Al(CH3)2F(ads) → Al(CH3)2(ads) + F(ads) on the Mo(110) surface; harmonic transition-state theory on rev-vdW-DF2 (remark: this method missed its lab check on barriers); log10 of the reverse rate constant in s⁻¹ at 300 °C, per site at unit coverages: 11.3; log10 γ at 300 °C, γ = reaction probability per gas-surface collision: 0.0